Computed values

PBE predicts that NH4Cl (#129) has a D_calc of 1.33 g/cm^3 and an E_coh of 3.25 eV atom⁻¹. In experiments on NH4Cl (Pm-3m), the density is 1.536 g/cm³ (298 K). In experiments on NH4Cl (solid, Pm-3m), the cohesive energy is 1780 kJ/mol (standard enthalpy of atomisation).
r2SCAN gives Sn3Pt2La3 (#63) a D_calc of 9.19 g/cm^3, a formation energy with respect to competing phases of 13 meV per atom, an E_coh of 5.20 eV atom⁻¹ and a density of states at the Fermi level of 0.33 per eV per atom.
PBEsol predicts that ReCaO3 (#62) has a D_calc of 7.95 g/cm^3.
r2SCAN predicts that CoNiNa2O4 (#10) has a D_calc of 4.96 g/cm^3, a formation energy with respect to competing phases of 4 meV per atom, an E_coh of 4.35 eV atom⁻¹ and a density of states at the Fermi level of 0.12 per eV per atom.
optB86b-vdW predicts that Rb2MgSbI (P4/nmm) (no spin) has a D_calc of 3.76 g/cm^3.
PBE predicts that SrCN3H3 (#176) has a D_calc of 2.57 g/cm^3, a formation energy with respect to competing phases of 60 meV per atom and an E_coh of 4.54 eV atom⁻¹.
r2SCAN+rVV10 predicts that VTi2NaO6 (#63) has a D_calc of 3.69 g/cm^3, a formation energy with respect to competing phases of 42 meV per atom and an E_coh of 6.28 eV atom⁻¹.
r2SCAN gives Fe4Ni11S16 (#121) a D_calc of 4.29 g/cm^3, a formation energy with respect to competing phases of 72 meV per atom, an E_coh of 4.21 eV atom⁻¹ and a density of states at the Fermi level of 0.51 per eV per atom.